bare Cu(111) surface, reaction Ru(dmbd)(CO)3 → Ru(dmbd)(CO)2* + CO* (Ru(dmbd)(CO)3 = tricarbonyl(2,3-dimethylbutadiene)ruthenium) at a full inhibitor layer of butylphosphonic acid (bound by BuPO3H2 → PC4H10O3* + ½ H2; 5.4 per nm²), less one molecule per cell,, in-plane cell area 1.48 nm²
functional: optB88-vdW//r²SCAN+rVV10
remark: not checked against measurements; a higher saddle may lie on the way; the inhibitors move aside, over an unknown barrier; the reference layer relaxed to a lower form; the top may be a constrained point on the way into the layer
transition-state energy (relative to the separated reactants): 1.81 eV

amorphous SiO$_2$ with 4.1 OH/nm², reaction Ru(dmbd)(CO)3 → Ru(dmbd)(CO)2* + CO (Ru(dmbd)(CO)3 = tricarbonyl(2,3-dimethylbutadiene)ruthenium) at a full inhibitor layer of trimethoxy(propyl)silane (bound by Si(nPr)(OMe)3 + H* → SiC5H13O2* + CH4O; 2.8 per nm²), less one molecule per cell,, in-plane cell area 1.45 nm²
functional: r²SCAN+rVV10
remark: not checked against measurements; from a constrained structure, not a true saddle; one patch of a glass that a learned potential made; the products lie above the transition state; the slab has a lower form
transition-state energy (relative to the separated reactants): 1.26 eV

bare W(110) surface, reaction [CHO2]* + Hf(NMe2)4 → NMe2* + [CHO2]Hf(NMe2)3* (Hf(NMe2)4 = tetrakis(dimethylamido)hafnium) at a full inhibitor layer of HCOOH (bound by HCOOH → CHO2* + ½ H2; 7.4 per nm²), less one molecule per cell,, in-plane cell area 1.48 nm²
functional: optB88-vdW//r²SCAN+rVV10
remark: not checked against measurements; an unconfirmed saddle
transition-state energy (relative to the separated reactants): 1.01 eV
activation barrier (from the adsorbed state): 2.07 eV

amorphous Si3N4 with 4.3 NH2 and 4.3 NH per nm², reaction N-H* + Hf(MeCp)2Me2 → N-Hf(MeCp)2Me* + CH4 (Hf(MeCp)2Me2 = dimethylbis(methylcyclopentadienyl)hafnium) at a full inhibitor layer of acetylacetone (enol) (bound by Hacac + NH2* → C5H7O2* + NH3; 3.4 per nm²), 1.16 nm² cell
functional: optB88-vdW//r²SCAN+rVV10
remark: not checked against measurements; from a constrained structure, not a true saddle; its edge-sharing tetrahedra may be unusually reactive; one patch of a glass that a learned potential made; the slab has a lower form
transition-state energy (relative to the separated reactants): 7.56 eV
activation barrier (from the adsorbed state): 8.54 eV
shift of the transition-state energy by the inhibitor (inhibited less uninhibited surface, each at its best site): 7.55 eV